Calculations on Li2CdSiS2Se2 (Fmm2) with DFT-r2SCAN yield a lattice parameter along the a axis of 7.868 Å, a unit cell dimension b of 8.039 Å, a theoretical density of 3.533 g/cm^3 and a mean NN distance of 2.301 Å. Calculations on Ba2Pt2Pd2Sb3 (I-4m2) with DFT-r2SCAN yield a lattice parameter along the a axis of 4.587 Å, a cell parameter along the c axis of 21.91 Å, a theoretical density of 8.955 g/cm^3 and a mean NN distance of 2.851 Å. With DFT-r2SCAN, we obtain for ordered Pd4Te0.5Se0.5 (C2) (ε_biax = +1% in the (001) plane) a lattice parameter along the a axis of 9.892 Å, a unit cell dimension b of 4.963 Å, a cell parameter along the c axis of 8.074 Å, a theoretical density of 10.88 g/cm^3, a mean NN distance of 2.573 Å and a min. Se–1NN distance of 2.424 Å. With DFT-r2SCAN, we obtain for ordered Sn0.6Si0.4 (R-3m) (pressure: 1.5 GPa) a lattice parameter along the a axis of 4.291 Å, a cell parameter along the c axis of 52.69 Å, a theoretical density of 4.889 g/cm^3, a mean NN distance of 2.540 Å, a min. Si–1NN distance of 2.335 Å and a distance from silicon to the furthest atom in its first coordination sphere of 2.613 Å. With DFT-r2SCAN, we obtain for Zn4Cd6SeSTe8 (P1) (ε_biax = +1% in the (001) plane) a lattice parameter along the a axis of 7.729 Å, a unit cell dimension b of 8.945 Å, a cell parameter along the c axis of 9.830 Å, a theoretical density of 5.537 g/cm^3, a mean NN distance of 2.615 Å and a min. S–1NN distance of 2.358 Å. Calculations on PbGe4SiN8 (I-4) (-0.8% uniaxial strain along [001]) with DFT-HSE06 yield a lattice parameter along the a axis of 6.901 Å, a cell parameter along the c axis of 6.906 Å, a theoretical density of 6.441 g/cm^3, a mean NN distance of 1.814 Å, a min. Ge–1NN distance of 1.799 Å and a distance from germanium to the furthest atom in its first coordination sphere of 1.910 Å. With DFT-r2SCAN, we obtain for CsTlTaCl6 (P3m1) a lattice parameter along the a axis of 7.109 Å, a cell parameter along the c axis of 5.996 Å, a theoretical density of 4.625 g/cm^3, a mean NN distance of 2.628 Å, a min. Tl–1NN distance of 3.248 Å and a distance from thallium to the furthest atom in its first coordination sphere of 3.565 Å. Calculations on calcite-type FeBO3 (+2% uniaxial deformation along [0001]) with DFT-r2SCAN yield a lattice parameter along the a axis of 4.606 Å, a cell parameter along the c axis of 14.74 Å, a theoretical density of 4.220 g/cm^3, a mean NN distance of 1.510 Å, a min. Fe–1NN distance of 2.032 Å and a distance from iron to the furthest atom in its first coordination sphere of 2.032 Å. In the lab, unstrained FeBO3 (calcite type, R-3c) shows a = 4.628, c = 14.488 Å (298 K, X-ray powder diffraction). In the lab, unstrained FeBO3 (trigonal, R-3c) shows a density of 4.28 g/cm³ (298 K, X-ray density).